Simulation summary

Crystal, Space group, Functional, Result
Sc5Te2, Cmcm, r²SCAN, mean Bader basin volume (Sc) 16.6 Å³; mean Bader basin volume (Te) 38.3 Å³
La₄BiSbN, Cmcm, r2SCAN+rVV10, mean Bader basin volume (La) 25.5 Å³; mean Bader basin volume (Bi) 46.5 Å³; mean Bader basin volume (Sb) 44.6 Å³; mean Bader basin volume (N) 15.2 Å³
Y₂Ni₃Sn₅, Cmc2₁, r²SCAN, mean Bader basin volume (Y) 15.9 Å³; mean Bader basin volume (Ni) 16.6 Å³; mean Bader basin volume (Sn) 23.7 Å³
UZr3N4, P2/c, r²SCAN, mean Bader basin volume (U) 16.6 Å³; mean Bader basin volume (Zr) 11.8 Å³; mean Bader basin volume (N) 12.3 Å³
TiV2O7, Pa-3, r²SCAN, mean Bader basin volume (Ti) 6.8 Å³; mean Bader basin volume (V) 7.8 Å³; mean Bader basin volume (O) 18.0 Å³
Zr₄FeCoAs₂, Pm, r²SCAN, mean Bader basin volume (Zr) 15.1 Å³; mean Bader basin volume (Fe) 18.9 Å³; mean Bader basin volume (Co) 18.5 Å³; mean Bader basin volume (As) 22.6 Å³
SrAl₂O(BO₃)₂, R32, r²SCAN, mean Bader basin volume (Sr) 17.0 Å³; mean Bader basin volume (Al) 3.6 Å³; mean Bader basin volume (B) 1.6 Å³; mean Bader basin volume (O) 18.3 Å³
Fr₃Ru₂O₈, R3̄m, r²SCAN, mean Bader basin volume (Fr) 38.5 Å³; mean Bader basin volume (Ru) 12.6 Å³; mean Bader basin volume (O) 18.6 Å³
Ba₂RhSn₂, C2/m, r²SCAN, mean Bader basin volume (Ba) 30.2 Å³; mean Bader basin volume (Rh) 27.6 Å³; mean Bader basin volume (Sn) 36.0 Å³
HfMn, Fd3̄m, r²SCAN, mean Bader basin volume (Hf) 18.3 Å³; mean Bader basin volume (Mn) 16.8 Å³
Ca₄CrN₄, Pnma, r²SCAN, mean Bader basin volume (Ca) 13.6 Å³; mean Bader basin volume (Cr) 14.5 Å³; mean Bader basin volume (N) 19.9 Å³
Cr2FeC, Pnma, r²SCAN, mean Bader basin volume (Cr) 9.9 Å³; mean Bader basin volume (Fe) 11.1 Å³; mean Bader basin volume (C) 9.5 Å³
Li₅InSe₄, Pmmn, r²SCAN, mean Bader basin volume (Li) 4.0 Å³; mean Bader basin volume (In) 20.6 Å³; mean Bader basin volume (Se) 45.4 Å³
ZrTi₂Pd₄As₄, Pm, r²SCAN, mean Bader basin volume (Zr) 13.9 Å³; mean Bader basin volume (Ti) 10.7 Å³; mean Bader basin volume (Pd) 18.1 Å³; mean Bader basin volume (As) 20.7 Å³
PdAuTeO₆, C2/c, r²SCAN, mean Bader basin volume (Pd) 11.1 Å³; mean Bader basin volume (Au) 17.9 Å³; mean Bader basin volume (Te) 9.1 Å³; mean Bader basin volume (O) 12.5 Å³
Ca₂Cu₄Si₃P, P4mm, r²SCAN, mean Bader basin volume (Ca) 12.7 Å³; mean Bader basin volume (Cu) 14.3 Å³; mean Bader basin volume (Si) 18.0 Å³; mean Bader basin volume (P) 21.7 Å³